Crystal; Case; Theory; Force on Al at 41.78 fs (positive back toward the surface) [eV/Å]; Force on Al at 48.82 fs (positive back toward the surface) [eV/Å]; Force on Al at 58.16 fs (positive back toward the surface) [eV/Å]; Force on Al at 68.61 fs (positive back toward the surface) [eV/Å]; Force on Al at 80 fs (positive back toward the surface) [eV/Å]
AlN(0001), with three F for every four top Al atoms; recoil ejection of Al from the surface, kick along the outward normal to the Al atom, which has 3 Al-N and 2 Al-F bonds to the surface and lies 1.69 Å below the highest atom, 1.00 nm² cell at 0 K, one trajectory after a recoil of 18.23 eV; r2SCAN molecular dynamics; 2.38; 2.34; 1.95; 1.14; 0.40